Simulation summary

Within r²SCAN+rVV10, La₄Bi₂PTe (space group P2/m) is found to have a states at Fermi level with spin-orbit coupling of 0.32 per eV per atom.
Within r2SCAN, CuIr₅S₈ (space group F4̄3m) is found to have a states at Fermi level with spin-orbit coupling of 0.44 per eV per atom and a cohesive energy with spin-orbit coupling of 4.65 eV/atom.
Within r2SCAN, Pd₇Au₅ (space group C2/m) is found to have a states at Fermi level with spin-orbit coupling of 0.98 per eV per atom.
Within r2SCAN, LuAu₂In (space group Fm3̄m) is found to have a states at Fermi level with spin-orbit coupling of 0.38 per eV per atom.
Ti₃Pt₂Ga₂ (space group C2/m) was studied in r2SCAN, where its states at Fermi level with spin-orbit coupling equals 0.41 per eV per atom.
Ba2Pt3Sn4Ge (space group P-4m2) was studied in r2SCAN, where its states at Fermi level with spin-orbit coupling equals 0.44 per eV per atom.
Tl₃Mn₂VTe₆ (space group C2/m) was studied in r²SCAN+rVV10, where its states at Fermi level with spin-orbit coupling equals 0.42 per eV per atom.
Within r2SCAN, TaRhIrAl (space group I4̄m2) is found to have a states at Fermi level with spin-orbit coupling of 0.19 per eV per atom and a cohesive energy with spin-orbit coupling of 6.53 eV/atom.